BLYP predicts that TiNiTe₄ in P2/m, no. 10 (remark: doubtful: it includes the strain energy of another functional's geometry) has an E_f of -0.23 eV/atom.
PBE+D3(BJ) predicts that SnZrGe₂O₈ in Pmm2, no. 25 has an E_f of -1.93 eV/atom.
MACE-MPA-0 (machine-learned potential) gives CeYNi₆B₄ in P6/mmm, no. 191 an E_f of -0.44 eV/atom.
SevenNet-0 (machine-learned potential) gives InAlNSb in P3m1, no. 156 an E_f of -0.01 eV/atom.